First-principles data

Within r2SCAN meta-GGA, Be5Ge2Si3N10 (Pna2_1) is found to have a magnetic moment of 0.00 μB/atom. Ho6MnBi2 intermetallic (P-62m) was studied in r2SCAN meta-GGA (remark: 4f moments left out), where its magnetic moment equals 0.12 μB/atom. HoWO4Cl (C2/m) was studied in r2SCAN meta-GGA (remark: 4f moments left out), where its magnetic moment equals 0.00 μB/atom. barium copper silicide (BaCu2Si) (Pmmn) was studied in r2SCAN meta-GGA, where its magnetic moment equals 0.00 μB/atom.